Simulation summary

DFT (PBEsol) gives LaAgOSe (space group P4/nmm) (remark: without LO-TO splitting) a highest phonon wavenumber at q = 0 (without LO–TO splitting) of 427 cm-1.
DFT (PBEsol) gives the (110) surface of CrMnAl2 (space group P4mm) (4.1 Å film) (remark: doubtful) a surface formation energy of 1.98 J/m^2.
DFT (PBEsol) gives the Zn_Ge defect in iron aluminum germanide Fe₆AlGe (space group P4/mmm) (1 out of 4) a DOS near E_F (about ±0.4 eV) of 0.684 states/eV per atom, a spin polarization ratio near the Fermi energy of -26.64 %, a total spin moment m_s of the cell of 53.99 μ_B and a maximum local spin moment of 2.329 μ_B.
AM05 gives the Mg-In-Bi compound Mg₁₄InBi (space group P6̄m2) a DOS near E_F (about ±0.4 eV) of 0.432 states/eV per atom.